Simulation summary

## VMoNi2 [P4/mmm, No. 123]
DFT (r2SCAN) results
absorption of a small sphere in water (400 to 700 nm): 9.8 μm²/μm³
absorption of a small sphere in water (700 to 1350 nm): 3.6 μm²/μm³